Computed values

Within r²SCAN+rVV10, sulfur at the coincidence interface joining Mo(110) to a graphene bilayer (preferred site, 1 solute/1.12 nm², 16:22 surface cells, twisted by 6.2°, graphene strained by -0.1% and -2.6% in plane) (remark: an idealized interface, with no sites tried inside the graphene) is found to have a shortest S-Mo distance from the solute of 2.52 Å, a shortest S-C distance from the solute of 3.27 Å, a Bader charge of the S solute of -1.04 e and a Voronoi volume of the S solute of 16.4 Å³.